Simulation summary

compound & symmetry & system & method & result \\
\hline
MgRu2Ge2 & I4/mmm, tetragonal & (100)-oriented surface, d_slab = 4.2 Å & PBEsol+DMFT & largest screened d-shell local moment in the paramagnetic phase 0.323 μB; largest instantaneous d-shell moment m_inst 1.514 μB; m*/m_band 1.389 \\
Fe3In & P63/mmc, hexagonal & (0001)-oriented surface, d_slab = 8.4 Å & PBEsol+DMFT & largest screened d-shell local moment in the paramagnetic phase 2.442 μB; largest instantaneous d-shell moment m_inst 2.692 μB \\